With PW91, we obtain for orthorhombic HfO<sub>2</sub> (hafnia) (Pca2<sub>1</sub>) (remark: doubtful: it includes the strain energy of another functional's geometry) an energy relative to the fluorite phase of -54.62 meV per atom.

Calculations on rutile-type zirconium dioxide with WC (remark: doubtful: it includes the strain energy of another functional's geometry) yield an energy relative to the fluorite phase of 29.84 meV per atom.